| crystal | symmetry | case | method | remark | result |
|---|---|---|---|---|---|
| nickeline (nickel arsenide) | P6$_{3}$/mmc | +2.25% (0001) biaxial strain, out-of-plane dimension fixed | DFT (PBEsol) | - | lowest Γ-point phonon frequency excluding acoustic modes (imaginary reported as negative) 96.44 1/cm |
| orthorhombic MoFeB$_{2}$ | Pnma | - | SevenNet-l3i5 (machine-learned potential) | - | lowest Γ-point phonon frequency excluding acoustic modes (imaginary reported as negative) 78.28 1/cm |
| trigonal BaSrIn$_{4}$O$_{8}$ | P$\bar{3}$1m | - | SG4 | - | lowest Γ-point phonon frequency excluding acoustic modes (imaginary reported as negative) -154.1 1/cm |
| triclinic C$_{11}$H$_{12}$FIN$_{4}$O$_{3}$ | P1 | at 2 GPa | MACE-MPA-0+D3(BJ) (machine-learned potential) | - | lowest Γ-point phonon frequency excluding acoustic modes (imaginary reported as negative) 52.30 1/cm |
| MnFe5Al4 | P4/mmm | - | SevenNet-l3i5 (machine-learned potential) | - | lowest Γ-point phonon frequency excluding acoustic modes (imaginary reported as negative) 40.13 1/cm |
| VNi5As | P4/mmm | - | DFT-LDA | - | lowest Γ-point phonon frequency excluding acoustic modes (imaginary reported as negative) 153.3 1/cm |
| rocksalt scandium nitride | - | +1% equibiaxial strain in (001) | DFT (PBEsol) | - | lowest Γ-point phonon frequency excluding acoustic modes (imaginary reported as negative) 270.5 1/cm |
| tetragonal BaRuAs | P4/nmm | - | HSE06+D3(BJ) | - | lowest Γ-point phonon frequency excluding acoustic modes (imaginary reported as negative) 69.33 1/cm |
| tetragonal Pt$_{2}$CuZn | I4/mmm | - | DFT (PBEsol) | - | lowest Γ-point phonon frequency excluding acoustic modes (imaginary reported as negative) 100.6 1/cm |
| tetragonal LiNi$_{2}$As$_{2}$ | I4/mmm | - | PET-OMat-S (machine-learned potential) | - | lowest Γ-point phonon frequency excluding acoustic modes (imaginary reported as negative) 76.42 1/cm |
| cubic Pb$_{3}$HgS$_{4}$ | P$\bar{4}$3m | - | DFT (PBEsol) | - | lowest Γ-point phonon frequency excluding acoustic modes (imaginary reported as negative) -28.94 1/cm |
| orthorhombic Ti$_{2}$BAs | Cmcm | - | HSE06 hybrid DFT | - | lowest Γ-point phonon frequency excluding acoustic modes (imaginary reported as negative) 91.11 1/cm |
| tetragonal MoSiC$_{2}$ | P$\bar{4}$m2 | at 7.5 GPa | DFT-LDA | - | lowest Γ-point phonon frequency excluding acoustic modes (imaginary reported as negative) 195.0 1/cm |
| orthorhombic Cd$_{2}$Zn$_{2}$SeTe$_{3}$ | Fmm2 | - | PET-OMAD-S (machine-learned potential) | - | lowest Γ-point phonon frequency excluding acoustic modes (imaginary reported as negative) 44.09 1/cm |
| orthorhombic SrIrIn | Pnma | - | MACE-MPA-0 (machine-learned potential) | - | lowest Γ-point phonon frequency excluding acoustic modes (imaginary reported as negative) 44.73 1/cm |
| rhombohedral Pd$_{3}$Pt$_{2}$Ni$_{3}$ | R3m | - | PET-OMat-S (machine-learned potential) | - | lowest Γ-point phonon frequency excluding acoustic modes (imaginary reported as negative) 35.26 1/cm |
| tetragonal Sc$_{2}$MnAuC | P4/mmm | - | PET-OMat-S (machine-learned potential) | not the ground state | lowest Γ-point phonon frequency excluding acoustic modes (imaginary reported as negative) 83.82 1/cm |
| monoclinic Bi$_{2}$AlS$_{4}$Cl | C2/m | - | DFT (PBEsol) | - | lowest Γ-point phonon frequency excluding acoustic modes (imaginary reported as negative) 45.77 1/cm |
| tetragonal LuPt$_{3}$Ge | P4mm | - | HSE06 hybrid DFT | - | lowest Γ-point phonon frequency excluding acoustic modes (imaginary reported as negative) 77.84 1/cm |
| Co4Ag3 | I4/mmm | - | SevenNet-l3i5 (machine-learned potential) | - | lowest Γ-point phonon frequency excluding acoustic modes (imaginary reported as negative) 51.04 1/cm |
| monoclinic C$_{7}$H$_{3}$IN$_{4}$ | P2$_{1}$ | at 1.5 GPa | r2SCAN+D3(BJ) | - | lowest Γ-point phonon frequency excluding acoustic modes (imaginary reported as negative) 37.95 1/cm |
| FeNi2S4 | C2/m | - | SevenNet-l3i5 (machine-learned potential) | - | lowest Γ-point phonon frequency excluding acoustic modes (imaginary reported as negative) 85.27 1/cm |
| hexagonal Ru$_{9}$Ni | P$\bar{6}$m2 | - | PET-OMat-S (machine-learned potential) | - | lowest Γ-point phonon frequency excluding acoustic modes (imaginary reported as negative) 49.35 1/cm |
| rhombohedral AlH$_{3}$ (aluminum hydride) | R$\bar{3}$c | - | DFT (PBEsol) | - | lowest Γ-point phonon frequency excluding acoustic modes (imaginary reported as negative) 287.2 1/cm; mean high-frequency relative permittivity 5.050; isotropically averaged refractive index n(λ → ∞) 2.247; birefringence Δn (n$_{e}$ − n$_{o}$) 0.045 |
| trigonal Sn$_{2}$PtTe$_{6}$ | P$\bar{3}$m1 | - | BEEF-vdW | - | lowest Γ-point phonon frequency excluding acoustic modes (imaginary reported as negative) 18.94 1/cm |
| cubic KAlHfTiO$_{6}$ | F$\bar{4}$3m | - | DFT (PBEsol) | - | lowest Γ-point phonon frequency excluding acoustic modes (imaginary reported as negative) -351.8 1/cm |
| rhombohedral YAgO$_{2}$ | R$\bar{3}$m | - | DFT-LDA | - | lowest Γ-point phonon frequency excluding acoustic modes (imaginary reported as negative) 87.38 1/cm |
| MnC18N5H16O4 | P-1, no. 2 | - | rVV10 | - | lowest Γ-point phonon frequency excluding acoustic modes (imaginary reported as negative) 27.16 1/cm |
| CoNiCu2 | P-6m2 | - | SevenNet-l3i5 (machine-learned potential) | - | lowest Γ-point phonon frequency excluding acoustic modes (imaginary reported as negative) 41.56 1/cm |
| orthorhombic TaTiMn | Imma | - | SevenNet-l3i5 (machine-learned potential) | - | lowest Γ-point phonon frequency excluding acoustic modes (imaginary reported as negative) 89.62 1/cm |
| orthorhombic CaZn$_{2}$O$_{3}$ | Immm | - | DFT-LDA | - | lowest Γ-point phonon frequency excluding acoustic modes (imaginary reported as negative) -123.8 1/cm |
| rhombohedral ZnInSbSe | R3m | - | SevenNet-l3i5 (machine-learned potential) | - | lowest Γ-point phonon frequency excluding acoustic modes (imaginary reported as negative) 40.42 1/cm |